First-principles data

At the WC level, beta-tin elemental silicon shows a N(E) within ~0.4 eV of EF of 0.351 states/eV per atom.
At the r2SCAN+D3(BJ) level, gallium(III) antimonide [I-4m2, tetragonal] shows a theoretical band gap of 0.53 eV. In the lab, GaSb (sphalerite, F-43m) shows a band gap of 0.72 eV.